r2SCAN+rVV10 gives initially bare α-quartz SiO2(0001), closed by siloxane bridges, after replacing 2.8 O per nm² by S (1.44 nm² cell) a Q_Bader (mean) of added S bound to 2 Si of -1.41 e and a mean S-Si bond length for added S bonded to 2 Si of 2.131 Å.

r2SCAN+rVV10 gives (2×1)-reconstructed Si(100) with one Br on every dimer atom after Br→F exchange of 0.8 per nm² (1.18 nm² cell) a Q_Bader (mean) of added F bound to 1 Si of -0.88 e and a mean F-Si bond length for added F bonded to 1 Si of 1.601 Å.